Task: estimate the PBE result for ScHgGaO4 [R3m, No. 160] (remark: doubtful).
Answer: harmonic mean of the directional hole effective masses 1.595 m₀

Q: What does PBE+D3(BJ) give for a two-dimensional (2D) nanosheet of Mo2SSe3 [Cm, No. 8] (2L)?
A: The harmonic mean of the directional hole effective masses is 1.188 m₀.

Q: What does r²SCAN give for a sheet of HfZrS2Se2 [Cm] (1 layer)?
A: The harmonic mean of the directional hole effective masses is 0.226 m₀.

Task: estimate the PBEsol result for Cs2Pb2ICl3Br2 [Fmmm, No. 69].
Answer: harmonic mean of the directional hole effective masses 0.154 m₀

Task: estimate the LDA result for CsRbSnBr2Cl4 [I-4m2, No. 119] (remark: doubtful).
Answer: harmonic mean of the directional hole effective masses 1.048 m₀

Task: estimate the LAK result for SnGeSi2O8 [P1, No. 1] (remark: doubtful).
Answer: harmonic mean of the directional hole effective masses 3.284 m₀

Q: What does LDA give for WMoS2Te2 [Cm, No. 8]?
A: The harmonic mean of the directional hole effective masses is 0.962 m₀.

Q: What does r2SCAN+D3(BJ) give for Ga4TeSSe2 [P3m1, No. 156]?
A: The harmonic mean of the directional hole effective masses is 0.278 m₀, the modulus of rigidity (Hill average) is 19.55 GPa, the Hill Young's modulus EH is 48.36 GPa, the highest Γ-point phonon frequency of the simulation cell is 318.5 cm^-1, the energy of mixing ΔE_mix (reference states: Ga2TeSe and Ga2SSe, both in space group P-6m2) is 21.26 meV atom⁻¹ and the isotropic Poisson ratio (VRH) is 0.237.

Q: What does LDA give for a two-dimensional (2D) nanosheet of Sn3GeSSe7 [Pm, No. 6] (thickness 1 layer)?
A: The harmonic mean of the directional hole effective masses is 0.338 m₀.

Q: What does r²SCAN give for Cs2Pb2IBr5 [I4/mmm]?
A: The harmonic mean of the directional hole effective masses is 0.173 m₀.

Q: What does r²SCAN give for CsScMoWO8 [P3m1, No. 156] (remark: doubtful)?
A: The harmonic mean of the directional hole effective masses is 3.382 m₀.

Q: What does r2SCAN+D3(BJ) give for a two-dimensional (2D) nanosheet of rhombohedral bismuth iodide (2L)?
A: The harmonic mean of the directional hole effective masses is 2.531 m₀.

Task: estimate the rev-vdW-DF2 result for a two-dimensional (2D) nanosheet of GeTiO3 [R-3, No. 148] (thickness 1 layer).
Answer: harmonic mean of the directional hole effective masses 1.259 m₀

Task: estimate the PBEsol result for MgZnCd4Te6 [Cm].
Answer: harmonic mean of the directional hole effective masses 0.190 m₀ and energy of mixing ΔE_mix (reference states: MgCd2Te3 and ZnCd2Te3, both in space group Imm2) 1.557 meV atom⁻¹

Task: estimate the PBEsol result for Al6As2PSb3 [Cm].
Answer: harmonic mean of the directional hole effective masses 0.186 m₀

Task: estimate the PBEsol result for AlIn5P3As3 [Cm, No. 8].
Answer: harmonic mean of the directional hole effective masses 0.067 m₀

Q: What does PBE+D3(BJ) give for a sheet of In3Se2S [Cm] (2 layers) (remark: doubtful)?
A: The harmonic mean of the directional hole effective masses is 2.967 m₀.

Q: What does r²SCAN give for ScInN2 [R3m, No. 160]?
A: The harmonic mean of the directional hole effective masses is 0.925 m₀.

Task: estimate the PBE result for YAl3PN3 [Cm].
Answer: harmonic mean of the directional hole effective masses 0.416 m₀ and energy of mixing ΔE_mix (reference states: YAl3N4 and YAl3P4, both in space group Cm) -49.97 meV atom⁻¹

Task: estimate the RPBE result for tetragonal thallium indium diselenide.
Answer: harmonic mean of the directional hole effective masses 0.569 m₀

Task: estimate the r²SCAN result for ScAlIn2O6 [Cm, No. 8].
Answer: harmonic mean of the directional hole effective masses 3.465 m₀

Q: What does PBEsol give for Al4Sb3P [P-43m, No. 215]?
A: The harmonic mean of the directional hole effective masses is 0.200 m₀, the highest Γ-point phonon frequency of the simulation cell is 364.1 cm^-1 and the energy of mixing ΔE_mix (reference states: AlSb and AlP, both in space group F-43m) is 45.20 meV atom⁻¹.

Task: estimate the PBE result for monoclinic soda ash (remark: doubtful).
Answer: harmonic mean of the directional hole effective masses 3.055 m₀

Task: estimate the r²SCAN result for a sheet of 1T-HfS2 [P-3m1] (2 layers).
Answer: harmonic mean of the directional hole effective masses 0.272 m₀

Task: estimate the TPSS result for PbSbAsO6 [P312, No. 149].
Answer: harmonic mean of the directional hole effective masses 0.662 m₀

Q: What does PBEsol give for NaLiZrMoO6 [R3, No. 146] (remark: doubtful)?
A: The harmonic mean of the directional hole effective masses is 3.185 m₀.

Task: estimate the PBEsol result for CaMgRh4O8 [F-43m].
Answer: harmonic mean of the directional hole effective masses 3.079 m₀

Q: What does r²SCAN give for Mg2SiGeAs4 [I-4]?
A: The harmonic mean of the directional hole effective masses is 0.248 m₀, the modulus of rigidity (Hill average) is 31.00 GPa, the Hill Young's modulus EH is 79.91 GPa, the energy of mixing ΔE_mix (reference states: MgGeAs2 and MgSiAs2, both in space group I-42d) is -0.466 meV atom⁻¹, the isotropic Poisson ratio (VRH) is 0.289 and the speed of sound (longitudinal, polycrystalline) is 5.185 km/s.

Q: What does PBE give for K5AuSb2 [R-3m, No. 166] (remark: doubtful)?
A: The harmonic mean of the directional hole effective masses is 0.876 m₀.

Q: What does PBE+D3(BJ) give for CsRbSr2Cl6 [Amm2, No. 38]?
A: The harmonic mean of the directional hole effective masses is 1.793 m₀ and the energy of mixing ΔE_mix (reference states: CsSrCl3 and RbSrCl3, both in space group Cmcm) is 0.850 meV atom⁻¹.

Q: What does PBE give for GeCO4 [P1, No. 1] (remark: doubtful)?
A: The harmonic mean of the directional hole effective masses is 4.656 m₀.

Task: estimate the LDA result for In3AlGa2P5As [P1, No. 1].
Answer: harmonic mean of the directional hole effective masses 0.143 m₀